Within MACE-MPA-0+D3(BJ) (machine-learned potential), ordered Zn$_{0.5}$Hg$_{0.5}$S$_{0.5}$Se$_{0.5}$ (space group P3m1, no. 156) is found to have a formation energy of -0.5 eV/atom.
ZrSn$_3$Se$_8$ (zirconium tin selenide) (space group P$\bar{3}$m1, no. 164) was studied in PBE+D3(BJ), where its formation energy equals -0.6 eV/atom.
ordered In$_{0.5}$Al$_{0.5}$P$_{0.5}$As$_{0.5}$ (space group R3m, no. 160) was studied in PET-MAD-S 1.6 (machine-learned potential), where its formation energy equals -0.5 eV/atom.
K$_2$HgO$_2$ (potassium mercury oxide) (space group I4/mmm, no. 139) was studied in MS2 (remark: doubtful: it includes the strain energy of another functional's geometry), where its formation energy equals -1.1 eV/atom.